1. adsorbate-free Cu (111) facet, surface Cu atom (bonded to H and 9 Cu; level with the adsorbate-free surface's top heavy atom; one of 2 alike) beside the adsorbed product of the step SiH4 → SiH3* + H*, surface concentration Γ = 1.14 nm⁻²: RPBE ΔSCF on r²SCAN+rVV10 geometries (remark: its lab check passed, but had no case like this; the product may have lower forms) core-level Cu 2p3/2 binding energy (from the Fermi level, calibrated to one measured line) 932.73 eV, core-level Cu 2p3/2 binding-energy shift (relative to the substrate's own line) -0.08 eV